Task: estimate the r2SCAN with HSE06 band edges result for a missing oxygen atom in strontium selenite (P2_1/m, monoclinic) (2e site at (0.83, 0.25, 0.89), most favorable growth conditions for the defect) (remark: further charges may be stable).
Answer: defect formation energy at the valence band maximum (q = +2) -2.35 eV, defect formation energy at the valence band maximum (q = +1) -0.91 eV and defect formation energy at the valence band maximum (q = 0) 1.05 eV